DFT results

formula & symmetry & functional & modulus of elasticity in shear [GPa] & tensile modulus [GPa] \\
\hline
NbO₂F (niobium dioxide fluoride) & P6/mmm, #191 & r²SCAN & 75.3 & 190 \\